First-principles data

We ran PBEsol on w-Al$_{0.67}$Sc$_{0.33}$N:Y with Y at 16.7% of cation sites ((0001) film at -2% biaxial strain, one quasi-random Al24Sc16Y8N48 cell, single domain) (remark: not checked against measurements) and found that its elastic constant C11 is 250 GPa, its elastic constant C12 is 151 GPa, its elastic constant C13 is 131 GPa, its elastic constant C33 is 177 GPa and its elastic constant C44 is 76 GPa.
We ran r2SCAN on wurtzite AlN with Zn on 6.25% of the cation sites and Mo on 2.08% of the cation sites (stress-free, one quasi-random Al44Zn3MoN48 cell, single domain) (remark: not checked against measurements) and found that its elastic constant C11 is 386 GPa, its elastic constant C12 is 137 GPa, its elastic constant C13 is 105 GPa, its elastic constant C33 is 350 GPa and its elastic constant C44 is 113 GPa.